First-principles data

formula, method, remark, result
Mo((CH3)3CN)2(CH3NCH2)(N(CH3)2) adsorbed on Mo(321), rev-vdW-DF2, "some starts fell apart, so it may be short-lived", "shortest adsorbate-surface Mo-Mo bond length 2.78 Å; d_min(C–Mo), adsorbate C to surface Mo 2.28 Å; d_min(H–Mo), adsorbate H to surface Mo 2.11 Å; d_min(N–Mo), adsorbate N to surface Mo 1.94 Å; d_max(Mo-N) within the adsorbate 2.28 Å; d_max(C-N) within the adsorbate 1.49 Å"
MoBr4 adsorbed on Mo/N-terminated β-Mo2N(001), rev-vdW-DF2, -, "shortest adsorbate-surface Mo-Mo bond length 2.22 Å; d_min(Br–Mo), adsorbate Br to surface Mo 2.65 Å; d_max(Mo-Br) within the adsorbate 2.63 Å"